Calculated properties

- rhombohedral Ru$_{2}$Zn$_{5}$Ca$_{3}$O$_{12}$ (space group R32): optB88-vdW (remark: doubtful: it includes the strain energy of another functional's geometry) formation energy referenced to the R$\bar{3}$c phases of Ca$_{4}$RuO$_{6}$ and Zn$_{4}$RuO$_{6}$ -8.557 meV atom⁻¹
- rhombohedral CsClF$_{6}$ (space group R$\bar{3}$m), Se substituting for Cl (Se$_{\mathrm{Cl}}$), sublattice concentration 1/4: HSE06 calculated HOMO-LUMO gap 1.978 eV, net spin magnetisation per cell 1 μB, largest atomic spin magnetic moment 0.160 μB
- monoclinic Ga$_{2}$Au$_{6}$Ag$_{2}$Sb (space group Cm): LDA calculated energy band gap 0.00 eV
- (110)-oriented monoclinic Sn$_{3}$Ba$_{2}$O$_{8}$ surface (space group C2/m), film thickness 17.1 Å: HSE12 (remark: doubtful: it includes the strain energy of another functional's geometry) E$_{surf}$ 0.83 J/m2
- trigonal Sn$_{3}$Ta$_{2}$Se$_{10}$ (space group P$\bar{3}$m1), neutral interstitial Li atom (Li$_{\mathrm{i}}$), 45-site supercell: rVV10 density of states within about 0.4 eV of the Fermi energy 0.397 states/eV per atom
- (11$\bar{2}$0)-oriented rhombohedral AgPdPtB surface (space group R3m), film thickness 6.1 Å: r²SCAN (remark: doubtful) density of states within about 0.2 eV of the Fermi energy 0.247 states/eV per atom
- orthorhombic Pd$_{13}$Fe$_{3}$ (space group Amm2): PBEsol density of states within about 0.4 eV of the Fermi energy 0.977 states/eV per atom, DOS spin polarization near E$_{F}$ -31.78 %, largest atomic spin magnetic moment 3.314 μB
- orthorhombic UAs$_{2}$ (space group Pnma): PBEsol a 7.011 Å, unit-cell edge length b 3.821 Å, unit cell dimension c 9.248 Å, density 10.40 g/cm³, average nearest-neighbour interatomic distance 2.764 Å, shortest nearest-neighbor distance 2.580 Å
- CuAg$_{2}$Mg, (100)-cut slab, ~10 Å slab cut parallel to {110} of the tetragonal parent structure, with Pd occupying the outermost Ag sites: PBEsol average nearest-neighbour interatomic distance 2.701 Å, thickness between the outermost atoms 8.145 Å, shortest interatomic distance between a substituted site and the remainder of the film 2.628 Å
- tetragonal In$_{2}$MgSr$_{2}$ (space group P4/mbm): HSE06 (remark: doubtful: it includes the strain energy of another functional's geometry) formation energy -0.33 eV/atom
- Ag3Sn (space group P63/mmc), neutral N interstitial, 24-atom cell: LDA density of states within about 0.4 eV of the Fermi energy 0.287 states/eV per atom
- cubic NbFeBa$_{2}$O$_{6}$ (space group Fm$\bar{3}$m): MVS (remark: not the ground state) largest atomic spin magnetic moment 4.144 μB